First-principles data

At the r2SCANh level, orthorhombic Zn2HfGeW2O12 in Pnc2 shows a calculated minimum direct band gap of 4.42 eV and a D$_{calc}$ of 8.04 g/cm³.

According to r2SCAN+U, orthorhombic Na$_{6}$NiO$_{4}$ in Cmc2$_{1}$ has a calculated minimum direct band gap of 1.63 eV.